r2SCAN run on monoclinic Cu1 O1 Sb1 Se2 Sr1 in #11 finished: mean Bader atomic volume of strontium = 18.0 Å³, mean Bader atomic volume of copper = 14.1 Å³, mean Bader atomic volume of antimony = 21.5 Å³, mean Bader atomic volume of oxygen = 15.2 Å³, mean Bader atomic volume of selenium = 29.3 Å³
r2SCAN+U+rVV10 run on (H3O)Fe(AsF6)2F in Pnma finished: mean Bader atomic volume of iron = 9.9 Å³, mean Bader atomic volume of hydrogen = 1.4 Å³, mean Bader atomic volume of arsenic = 5.0 Å³, mean Bader atomic volume of oxygen = 16.3 Å³, mean Bader atomic volume of fluorine = 14.2 Å³
r2SCAN run on monoclinic Ag1 Cs3 O8 P2 in #12 finished: mean Bader atomic volume of cesium = 36.7 Å³, mean Bader atomic volume of silver = 18.4 Å³, mean Bader atomic volume of phosphorus = 2.9 Å³, mean Bader atomic volume of oxygen = 17.1 Å³
r2SCAN+rVV10 run on C16H30Si2 in P-1 finished: mean Bader atomic volume of silicon = 4.6 Å³, mean Bader atomic volume of carbon = 12.4 Å³, mean Bader atomic volume of hydrogen = 7.2 Å³